Calculated properties

HSE06 run on Nb₂Hf₂CN₃ (P4/mmm, tetragonal), neutral hafnium vacancy (next to 2 C and 4 N), relative to the pure elements, supercell of 32 atoms (remark: doubtful: it includes the strain energy of another functional's geometry) finished: E_form = 3.2 eV
mTASK run on SnAu₂BaSe₂S₂ (C2, monoclinic) finished: calculated Eg = 2.3 eV
PBEsol+D3(BJ) run on chalcopyrite AlCuSe₂, indium-for-copper substitution, 1/10 substitution finished: calculated largest energy gap near the Fermi level = 0.604 eV, calculated energy separation between the highest filled and lowest empty states = 0.604 eV; vs lab value: undoped AlCuSe2 (chalcopyrite, I-42d): band gap = 2.67 eV (298 K)
MS-PBEl run on Ir₂Ru₃ (P-6m2, hexagonal), gold-for-iridium substitution (site 1 of 2), 25% Au-doped finished: N(E) within ~0.4 eV of EF = 0.908 states/eV per atom
PBEsol run on Ba8Pd3Cu (R-3m), Li substituting for Pd, 1 in 6 finished: substitution energy = 1.9 eV
r2SCAN run on B2 InRh finished: unit cell dimension a = 3.204 Å; vs lab value: a = 3.2 Å (CsCl type (B2))
N12 run on NiCuV₂ (C2/m, monoclinic) (remark: doubtful: it includes the strain energy of another functional's geometry) finished: formation energy from the elements = 0.0 eV/atom
PBEsol run on Ga₆Co₅ (Immm, orthorhombic), (001) slab, 18.0 Å thick layer finished: WF = 4.8 eV